Experiment gives unstrained CdSb (orthorhombic, Pbca) a band gap of 0.48 eV. CdSb [Pbca] (biaxial ε∥ = -1.5%, (001) plane) was studied in DFT (LDA) (remark: doubtful: the gap is so narrow that the bands may be crossed or inverted), where its calculated Eg equals 0.07 eV.
Within optB88-vdW, Al6P5As [Cm] is found to have a hole effective mass mh* harmonically averaged over directions of 0.366 m0.
Within DFT-PBE, Co3FeSmB [P6/mmm] is found to have a heat of formation of -0.28 eV per atom.
TiZrPb2O6 [Pmm2] (biaxial ε∥ = +2%, (010) plane) was studied in PET-OMAD-S+D3(BJ) (machine-learned potential), where its energy difference ΔE with respect to the unstrained lattice equals 6.697 meV/atom and its mean in-plane stress σ∥ (positive = tensile) equals 3.849 GPa.
Within HSE06@PBE, GaLaSrO4 [I4mm] (biaxial ε∥ = -1%, (100) plane) is found to have a calculated direct gap Eg,dir of 5.471 eV.
Ta3HfO8 [Immm] was studied in DFT-PBE, where its N(E) within ~0.4 eV of EF equals 0.423 states/eV per atom.
Within DFT-PBE, B2 LiMg [Pm-3m] is found to have a bulk modulus of 26 GPa.
AlBN2 [P3m1] was studied in DFT-PBEsol, where its lowest Γ-point phonon frequency excluding acoustic modes (imaginary reported as negative) equals 301.5 cm^-1, its mean clamped-ion dielectric constant equals 4.936, its orientationally averaged refractive index in the long-wavelength limit equals 2.222 and its birefringence n∥ − n⊥ relative to the optic axis equals 0.004.
Experiment gives unstrained Ga0.5In0.5P (alloy, F-43m) a band gap of 1.9 eV (298 K, direct, random alloy (disordered Ga/In)). Within GW (G0W0 from PBEsol), InGaP2 [P3m1] (+5.4% shear strain between [1-100] and [11-20]) is found to have a calculated Eg of 1.14 eV.
Pd4GeSn [P-6m2] was studied in DFT-PBEsol, where its length of lattice vector a equals 4.401 Å, its c equals 5.570 Å, its ρ equals 10.97 g/cm3 and its mean nearest-neighbour (NN) spacing equals 2.611 Å.
In the lab, GaInO3 (β-Ga2O3 type, C2/m) shows a band gap of 3.3 eV (approximate). GaInO3 [R3c] was studied in HSEsol, where its calculated Eg equals 3.03 eV.
B2AlP2As [P3m1] was studied in PET-MAD-S 1.6 (machine-learned potential), where its heat of formation equals -0.25 eV per atom.